Computed values

Task: estimate the r2SCAN meta-GGA result for hexagonal calcium cobalt rhodium arsenide (CaCo$_{3}$Rh$_{3}$As$_{4}$) (P-6m2, hexagonal).
Answer: Fermi-level DOS projected onto Ca 3d orbitals (per eV per Ca atom) 0.20, Fermi-level DOS projected onto Co 3d orbitals (per eV per Co atom) 0.52, Fermi-level DOS projected onto Rh 4d orbitals (per eV per Rh atom) 0.45, Fermi-level DOS projected onto As 4s orbitals (per eV per As atom) 0.012 and Fermi-level DOS projected onto As 4p orbitals (per eV per As atom) 0.29

Q: What does r2SCAN meta-GGA give for tetragonal intermetallic TiNiAl$_{2}$ (P4/mmm, tetragonal)?
A: The Fermi-level DOS projected onto Ti 3d orbitals (per eV per Ti atom) is 0.95, the Fermi-level DOS projected onto Ni 3d orbitals (per eV per Ni atom) is 0.34 and the Fermi-level DOS projected onto Al 3p orbitals (per eV per Al atom) is 0.17.

Task: estimate the r2SCAN meta-GGA result for monoclinic lanthanum gallium germanide (La$_{5}$Ga$_{2}$Ge$_{5}$) (C2/m, monoclinic).
Answer: Fermi-level DOS projected onto La 5d orbitals (per eV per La atom) 0.61, Fermi-level DOS projected onto La 4f orbitals (per eV per La atom) 0.075, Fermi-level DOS projected onto Ga 4s orbitals (per eV per Ga atom) 0.044, Fermi-level DOS projected onto Ga 4p orbitals (per eV per Ga atom) 0.23, Fermi-level DOS projected onto Ge 4s orbitals (per eV per Ge atom) 0.034 and Fermi-level DOS projected onto Ge 4p orbitals (per eV per Ge atom) 0.23

Q: What does r2SCAN+U+rVV10 give for KCuMn2Br8 (P-3)?
A: The Fermi-level DOS projected onto Cu 3d orbitals (per eV per Cu atom) is 0.28, the Fermi-level DOS projected onto Mn 3d orbitals (per eV per Mn atom) is 0.049 and the Fermi-level DOS projected onto Br 4p orbitals (per eV per Br atom) is 0.17.

Q: What does r2SCAN meta-GGA give for tetragonal intermetallic Sc$_{5}$Mg$_{2}$RuRh$_{2}$ (P4/mbm, tetragonal)?
A: The Fermi-level DOS projected onto Sc 3d orbitals (per eV per Sc atom) is 0.68, the Fermi-level DOS projected onto Ru 4d orbitals (per eV per Ru atom) is 0.22 and the Fermi-level DOS projected onto Rh 4d orbitals (per eV per Rh atom) is 0.20.

Task: estimate the r2SCAN meta-GGA result for tetragonal nickel aluminum phosphide (Ni$_{5}$AlP) (P4/mmm, tetragonal).
Answer: Fermi-level DOS projected onto Ni 3d orbitals (per eV per Ni atom) 0.15, Fermi-level DOS projected onto Al 3p orbitals (per eV per Al atom) 0.098 and Fermi-level DOS projected onto P 3p orbitals (per eV per P atom) 0.094

Task: estimate the r2SCAN meta-GGA result for Ba9Sn3N2 (P-3m1).
Answer: Fermi-level DOS projected onto Ba 5d orbitals (per eV per Ba atom) 0.13, Fermi-level DOS projected onto Sn 5s orbitals (per eV per Sn atom) 0.002, Fermi-level DOS projected onto Sn 5p orbitals (per eV per Sn atom) 0.091 and Fermi-level DOS projected onto N 2p orbitals (per eV per N atom) 0.098

Task: estimate the r2SCAN+rVV10 result for tetragonal intermetallic UBi$_{2}$ (P4/nmm, tetragonal).
Answer: Fermi-level DOS projected onto U 6d orbitals (per eV per U atom) 0.20, Fermi-level DOS projected onto U 5f orbitals (per eV per U atom) 1.00, Fermi-level DOS projected onto Bi 6s orbitals (per eV per Bi atom) 0.026 and Fermi-level DOS projected onto Bi 6p orbitals (per eV per Bi atom) 0.29

Q: What does r2SCAN+rVV10 give for cubic lithium chromium telluride (LiCr$_{5}$Te$_{8}$) (F-43m, cubic)?
A: The Fermi-level DOS projected onto Cr 3d orbitals (per eV per Cr atom) is 0.20, the Fermi-level DOS projected onto Te 5s orbitals (per eV per Te atom) is 0.006 and the Fermi-level DOS projected onto Te 5p orbitals (per eV per Te atom) is 0.18.

Q: What does r2SCAN+rVV10 give for orthorhombic cesium copper americium selenide (CsCuAm$_{2}$Se$_{4}$) (Cmcm, orthorhombic)?
A: The Fermi-level DOS projected onto Cu 3d orbitals (per eV per Cu atom) is 0.30, the Fermi-level DOS projected onto Am 6d orbitals (per eV per Am atom) is 0.093, the Fermi-level DOS projected onto Am 5f orbitals (per eV per Am atom) is 1.56 and the Fermi-level DOS projected onto Se 4p orbitals (per eV per Se atom) is 0.31.

Task: estimate the r2SCAN meta-GGA result for Y3Fe7Co2 (R-3m).
Answer: Fermi-level DOS projected onto Y 4d orbitals (per eV per Y atom) 0.38, Fermi-level DOS projected onto Fe 3d orbitals (per eV per Fe atom) 0.49 and Fermi-level DOS projected onto Co 3d orbitals (per eV per Co atom) 0.34

Task: estimate the r2SCAN+rVV10 result for monoclinic strontium lanthanum telluride (Sr$_{3}$La$_{4}$Te$_{8}$) (C2/m, monoclinic).
Answer: Fermi-level DOS projected onto Sr 4d orbitals (per eV per Sr atom) 0.25, Fermi-level DOS projected onto La 5d orbitals (per eV per La atom) 0.82, Fermi-level DOS projected onto La 4f orbitals (per eV per La atom) 0.12, Fermi-level DOS projected onto Te 5s orbitals (per eV per Te atom) 0.001 and Fermi-level DOS projected onto Te 5p orbitals (per eV per Te atom) 0.042